crystal  case  method  remark  result
amorphous InGaZnO4  O atom (of a hydroxyl; neighbours Zn at 1.91 Å (which has 4 O), Ga at 2.13 Å (5 O), In at 2.31 Å (6 O); H at 0.979 Å; 0.98 Å from the defect) at interstitial H (charge +1; as a hydroxyl; nearest metals Zn at 2.2 Å, In at 2.5 Å, In at 2.6 Å, Ga at 2.6 Å and In at 2.7 Å), 1 eV broadening, energy scale calibrated to ZnO's measured peak  LAK with a full core hole on r2SCAN geometries  such values missed their lab check; a learned potential made the glass  O K-edge XANES onset energy at σ = 0.25 Mb 533.87 eV; O K-edge XAS centroid (528–548 eV) 539.31 eV; O K-edge XAS peak position (only peak) 536.4 eV
non-crystalline In–Ga–Zn oxide with [In]:[Ga]:[Zn] = 10:1:1  O atom (of a hydroxyl; neighbours In at 2.08 Å (which has 5 O), In at 2.13 Å (6 O); H at 0.970 Å; 0.97 Å from the defect) at interstitial H (charge +1; as a hydroxyl; nearest metals In at 2.5 Å, In at 2.7 Å, Ga at 2.7 Å, In at 2.8 Å and In at 2.9 Å), broadening of 1 eV, energy axis shifted so the ZnO peak matches experiment  r2SCAN with a full core hole  such values missed their lab check; a learned potential made the glass; includes a lasting rearrangement of the glass  O K-edge XANES onset energy at σ = 0.25 Mb 533.47 eV; O K-edge XAS centroid (528–548 eV) 539.64 eV; X-ray absorption peak energy E_p (O K edge, 1st of 3 peaks) 536.2 eV; O K-edge absorption peak energy (2nd of 3 peaks) 539.4 eV; O K-edge XAS peak energy E_peak (3rd of 3) 546.9 eV
non-crystalline In–Ga–Zn oxide with [In]:[Ga]:[Zn] = 1:1:4  O atom (of a hydroxyl; neighbours Zn at 1.96 Å (which has 4 O), Zn at 2.01 Å (4 O), In at 2.36 Å (5 O); H at 0.980 Å; 0.98 Å from the defect) at interstitial H (charge +1; as a hydroxyl; nearest metals Zn at 2.3 Å, Zn at 2.4 Å, Zn at 2.5 Å, Zn at 2.6 Å and In at 2.7 Å), broadening of 1 eV, energy axis shifted so the ZnO peak matches experiment  r2SCAN with a full core hole  such values missed their lab check; a learned potential made the glass  O K-edge XANES onset energy at σ = 0.25 Mb 533.92 eV; O K-edge XAS centroid (528–548 eV) 539.28 eV; X-ray absorption peak energy E_p (O K edge, 1st of 2 peaks) 537.1 eV; O K-edge absorption peak energy (2nd of 2 peaks) 544.6 eV